DFT results

MgHgSeTe (Pmm2) / r²SCAN / electron effective mass 0.10 m_e
rhombohedral BaTiO3, external pressure of 4 GPa / PW91 / calculated VBM–CBM gap 2.35 eV; vs observed: BaTiO3 (perovskite): band gap = 3.2 eV (approximate, undoped)
CrPS4, sheet, +1% biaxial strain in its plane / GGA-PBEsol / average nearest-neighbor distance 2.110 Å / thickness between the outermost atoms 3.582 Å / shortest bond length from Cr to its first coordination sphere 2.365 Å / distance from chromium to the furthest atom in its first coordination sphere 2.426 Å
NiHgZn2 intermetallic (#123) / PET-OMat-S (machine-learned potential) (remark: without LO-TO splitting) / highest Γ-point phonon frequency 206 cm⁻¹